Computed values

At the HSE06+D3(BJ) level, Sn3Se4Te2 [P3m1] (at 3 GPa) shows an average DOS within approximately ±0.2 eV of the Fermi level of 0.325 states/eV per atom.
According to r²SCAN-L, Pt$_{5}$GaAs [P4/mmm] (+4.5% [100]/[001] shear strain) has an average DOS within approximately ±0.2 eV of the Fermi level of 0.179 states/eV per atom.
At the DFT (LDA) level, PtWS$_{4}$ [R-3m] shows an average DOS within approximately ±0.2 eV of the Fermi level of 0.206 states/eV per atom.
According to SCAN, Ta$_{2}$Nb$_{2}$VN$_{5}$ [P-6m2] has an average DOS within approximately ±0.2 eV of the Fermi level of 0.068 states/eV per atom.
At the DFT-PBEsol level, Ag$_{5}$Ge [C2/m] shows an average DOS within approximately ±0.2 eV of the Fermi level of 0.284 states/eV per atom.
At the DFT-r2SCAN level, Cu$_{3}$SbS$_{4}$ [P-43m] shows an average DOS within approximately ±0.2 eV of the Fermi level of 0.170 states/eV per atom.
According to DFT-HSE06, Co4PtPd2Ni3 [P4mm] (at 20 GPa) (remark: doubtful: the run may have ended in a false, metastable or unconverged electronic or spin state) has an average DOS within approximately ±0.2 eV of the Fermi level of 0.489 states/eV per atom, a spin polarisation near the Fermi level of -53.63 % and a largest on-site spin moment of 2.171 μB.
According to DFT-HSE06, γ′-Pt$_{3}$Al (ε$_{biax}$ = -1% in the (111) plane) has an average DOS within approximately ±0.2 eV of the Fermi level of 0.496 states/eV per atom and a mean magnitude of the group velocity on the Fermi surface of 5.330 10⁵ m/s.
At the MGGAC level, Nb2GaC MAX phase [P63/mmc] (+2.4% uniaxial strain along [11-20]) shows an average DOS within approximately ±0.2 eV of the Fermi level of 0.429 states/eV per atom.
At the DFT-PBEsol level, Mo$_{2}$CdC [R3m] (with the lattice vectors of Mo$_{2}$GaC) shows an average DOS within approximately ±0.2 eV of the Fermi level of 0.659 states/eV per atom and a mean magnitude of the group velocity on the Fermi surface of 3.474 10⁵ m/s.
According to mBEEF, Fe$_{2}$YO [Imma] (-1.5% uniaxial strain parallel to [010]) (remark: doubtful: the cells may be in different spin or electronic states, so their differences needn't come from the stated change) has an average DOS within approximately ±0.2 eV of the Fermi level of 0.616 states/eV per atom, a spin polarisation near the Fermi level of 13.50 % and a largest on-site spin moment of 2.046 μB.
At the LDA+U level, NbO$_{2}$ [Fmm2] shows an average DOS within approximately ±0.2 eV of the Fermi level of 0.528 states/eV per atom and a mean magnitude of the group velocity on the Fermi surface of 2.714 10⁵ m/s.
According to DFT-PBEsol, USbSe [P4/nmm] has an average DOS within approximately ±0.2 eV of the Fermi level of 2.056 states/eV per atom, a spin polarisation near the Fermi level of 83.03 % and a largest on-site spin moment of 2.391 μB. When it is measured, the ordered moment is 1.5 μB (ZrSiS type, for U).
According to GAM, Ni$_{7}$Au$_{2}$ [P-31m] has an average DOS within approximately ±0.2 eV of the Fermi level of 1.923 states/eV per atom, a spin polarisation near the Fermi level of -83.29 % and a largest on-site spin moment of 0.737 μB.
At the DFT-PBEsol level, Fe$_{4}$Co$_{2}$PdNi [P4mm] shows an average DOS within approximately ±0.2 eV of the Fermi level of 0.948 states/eV per atom, a spin polarisation near the Fermi level of -68.23 % and a largest on-site spin moment of 2.823 μB.
According to BLYP, Rh$_{5}$Al$_{3}$ [Cmmm] (ε$_{biax}$ = +2% in the (010) plane) has an average DOS within approximately ±0.2 eV of the Fermi level of 0.651 states/eV per atom.
According to DFT-PBEsol, BaYZn$_{2}$Ga$_{2}$ [P-3m1] has an average DOS within approximately ±0.2 eV of the Fermi level of 0.456 states/eV per atom.
According to DFT (LDA), WRu$_{2}$Pt [Amm2] has an average DOS within approximately ±0.2 eV of the Fermi level of 0.784 states/eV per atom.
At the mBEEF level, Sc$_{3}$TiSn$_{2}$N$_{2}$ [P3m1] (ε$_{biax}$ = +1.6% in the (0001) plane) shows an average DOS within approximately ±0.2 eV of the Fermi level of 0.409 states/eV per atom.
According to r²SCAN+rVV10, WRuCu [I4mm] (+2% biaxial strain in the (110) plane) has an average DOS within approximately ±0.2 eV of the Fermi level of 0.908 states/eV per atom and a mean magnitude of the group velocity on the Fermi surface of 2.165 10⁵ m/s.
According to DFT-r2SCAN, BaMg$_{2}$Au$_{2}$ [I4/mmm] (+0.75% uniaxial strain parallel to [001]) has an average DOS within approximately ±0.2 eV of the Fermi level of 0.436 states/eV per atom, an energy difference ΔE with respect to the unstrained lattice of 0.132 meV per atom and a σ$_{uniaxial}$ (tensile > 0) of 0.321 GPa.
According to DFT-PBEsol, a 2D form of NbS$_{2}$ has an average DOS within approximately ±0.2 eV of the Fermi level of 0.614 states/eV per atom.
At the optB86b-vdW level, Fe$_{3}$CoMnNi [P4mm] (ε$_{biax}$ = +0.8% in the (001) plane) shows an average DOS within approximately ±0.2 eV of the Fermi level of 1.388 states/eV per atom, a spin polarisation near the Fermi level of -23.60 % and a largest on-site spin moment of 2.685 μB.
According to DFT-PBEsol, K2OsBr6 [Fm-3m] (+1% uniaxial strain along [111]) has an average DOS within approximately ±0.2 eV of the Fermi level of 0.531 states/eV per atom, a spin polarisation near the Fermi level of -96.26 %, a largest on-site spin moment of 1.286 μB, an energy difference ΔE with respect to the unstrained lattice of 0.140 meV per atom and a σ$_{uniaxial}$ (tensile > 0) of 0.229 GPa.
At the SCAN level, Nb$_{3}$B$_{4}$ [Immm] shows an average DOS within approximately ±0.2 eV of the Fermi level of 0.283 states/eV per atom.
According to DFT-HSE06, Pd$_{7}$Ge [Fm-3m] has an average DOS within approximately ±0.2 eV of the Fermi level of 0.629 states/eV per atom.
According to PBEsol+D3(BJ), AuS [Fm-3m] has an average DOS within approximately ±0.2 eV of the Fermi level of 0.425 states/eV per atom, a mean magnitude of the group velocity on the Fermi surface of 10.63 10⁵ m/s and an E − E(P21/c) of 97.99 meV per atom.
According to mBEEF, V2Sn [I4/mmm] (+4.5% biaxial strain in the (001) plane, other dimensions held) has an average DOS within approximately ±0.2 eV of the Fermi level of 0.670 states/eV per atom, a mean magnitude of the group velocity on the Fermi surface of 3.078 10⁵ m/s, an energy difference ΔE with respect to the unstrained lattice of 70.27 meV per atom and a mean in-plane stress σ$_{∥}$ (positive = tensile) of 13.79 GPa.
According to DFT-r2SCAN, TaCo$_{3}$Al$_{2}$ [P4/mmm] has an average DOS within approximately ±0.2 eV of the Fermi level of 0.444 states/eV per atom, a Voigt–Reuss–Hill shear modulus of 121.9 GPa, an E$_{Hill}$ of 307.3 GPa, a C11 of 357.2 GPa, a C12 of 145.3 GPa and a C13 of 138.8 GPa.
According to DFT-PBEsol, MnNi$_{7}$ [Fm-3m] (P = 8 GPa) has an average DOS within approximately ±0.2 eV of the Fermi level of 1.256 states/eV per atom, a spin polarisation near the Fermi level of -49.52 % and a largest on-site spin moment of 3.068 μB.
According to OFR2, Co8NiAg [P3m1] (+3% biaxial strain in the (11-20) plane) has an average DOS within approximately ±0.2 eV of the Fermi level of 0.747 states/eV per atom, a spin polarisation near the Fermi level of -61.05 % and a largest on-site spin moment of 1.767 μB.
According to rVV10, 2H-TaS$_{2}$ has an average DOS within approximately ±0.2 eV of the Fermi level of 0.825 states/eV per atom and an E − E(P42/mnm) of -129.8 meV per atom.